{"formula": "amorphous SiBCN network in which 8% of the atoms are hydrogen (simulation cell Si28B24N54C8H10)", "case": "reaction Si-C + CH3OH → Si-OCH3 + H-C of one molecule with one Si-C bond, at one 1.77 Å bond picked for a low product, with the attacked Si bonded to 2 N and 1 C, and the leaving C to 1 B and 2 Si at angles of 110° and 117° to the bond", "xc": "r2SCAN+rVV10", "remark": "this method missed its lab check on reaction energies; the glass is a bond-switching model; other bonds change too; this glass's gap and easiest reactions may be those of defects; the molecule splits at another bond first; the attacked bond doesn't fully break", "reaction free energy (25 °C, 1 bar of each gas) [eV]": -2.43, "reaction free energy (400 °C, 1 bar of each gas) [eV]": -1.69, "reaction free energy (900 °C, 1 bar of each gas) [eV]": -0.75}
{"formula": "clean Si(111) 2×2 adatom reconstruction", "case": "band of the umbrella of SiH3 bonded to Si (one mode per cell) at the reacting site after the step SiH4(g) → SiH3* + H* (at an adatom and the nearest rest atom (bare Si and bare Si)), slab model with a cell area of 1.5 nm²", "xc": "r2SCAN+rVV10", "remark": "not checked against measurements; the product may have lower forms", "out-of-plane IR intensity per cell [km/mol]": 85}